When the reaction Cu(P(CH3)3)(Cp)* → Cu(Cp)* + P(CH3)3* on Al-terminated θ-CuAl2(001) precovered with 15.9 Al per nm² (1.83 nm² cell) is calculated with rev-vdW-DF2, the Cu–P distance in the transition state, breaking bond is 2.91 Å, the magnitude of the imaginary vibrational wavenumber at the saddle point, slab kept rigid is 57 cm-1 and the E_ZPE(TS) − E_ZPE(IS) is -0.02 eV.